r²SCAN with independent particles and HSE06's gap, at 589 nm predicts that trirutile magnesium antimonate (gap: HSE06, wavelength: 589, thickness: 500) has an index of refraction at λ = 589 nm (if hν is below the direct bandgap) of 1.92 and a birefringence at 589 nm (if below the direct band gap) of 0.080.
r²SCAN gives ullmannite-type PdSbS a mean atomic volume of 20 Å³/atom.
r²SCAN predicts that Y3Ge2 (P4/mbm) has a bandwidth of hyperbolic dispersion of 0.00 eV, a chroma √(a*² + b*²) of 3, a color coordinate L* of 74, an a* (+ red, − green) of 2, a b* component in CIE L*a*b* color space of 2 and a smallest principal plasma frequency ħω_p of 1.71 eV.
r²SCAN predicts that MnZrO3 (R3c, No. 161) (gap: own, wavelength: 370, thickness: 500) has a calculated optical absorption edge minus bandgap of 0.04 eV, a refractive index at 370 nm of 2.24 and a Δn(370 nm) of 0.203.
Boltzmann equation in r²SCAN+U gives orthorhombic SrCuO2 a proportion of κ_lat due to intermode phonon tunnelling at 300 K (Boltzmann transport, r²SCAN+U) of 3.67 % and a r2SCAN+U BTE mode-averaged phonon linewidth normalized by frequency at 300 K of 2.20 %.
r²SCAN+rVV10 predicts that CsAsTe2 (P21/c) has a formation energy per atom of -0.6 eV per atom.
r²SCAN predicts that Cs2VF5 (P4/mmm) has a net spin moment of 0.0 μB/atom.
r²SCAN+rVV10 gives Ti3Cu2O (P4_132, No. 213) a bulk modulus B0 of 169 GPa.
AMSET without the carriers' screening of phonons (r²SCAN's bands fitted to HSE06's, with spin-orbit coupling) gives germanium diselenide (Fdd2, No. 43) a μp at 900 K from AMSET of 0.0 cm² V⁻¹ s⁻¹, an AMSET power factor S²σ at optimal hole doping at 900 K of 2.2 μW/(cm K²), a S (AMSET, p = 10¹⁹ cm⁻³, T = 900 K) of 623 μV/K, a peak p-type ZT at 900 K with an assumed lattice thermal conductivity of 0.18, a hole drift mobility along the second-best axis at T = 900 K from AMSET of 0.0 cm² V⁻¹ s⁻¹ and a polar optical phonon scattering rate of holes in the pure crystal at 900 K of 431.1 per ps.
r²SCAN predicts that KCdAs (P4/nmm, No. 129) has a formation energy per atom of -0.6 eV per atom.
r²SCAN+rVV10 gives MgCdZn2Te4 (I-4, No. 82) (temperature: 300) a max. principal κL (300 K, BTE, r2SCAN) of 6.75 W/m-K, an isotropic average of the lattice thermal conductivity tensor at 300 K without isotopic disorder (phonon Boltzmann equation, r2SCAN meta-GGA) of 6.79 W/m-K, a four-phonon contribution to the total scattering rate of heat-carrying phonons at 300 K (BTE, r2SCAN) of 20.4 %, a Λ at κ_cum/κL = 0.5 (r2SCAN phonon BTE, 300 K) of 228.8 nm, a lattice thermal conductivity along the a axis at 300 K from the Boltzmann transport equation with r2SCAN of 6.75 W/m-K and a κ_lat,b (300 K, BTE, r2SCAN) of 6.75 W/m-K.
r²SCAN gives the (041) facet of AcMg2Cu (Cmcm, No. 63) a workfunction of 3.0 eV.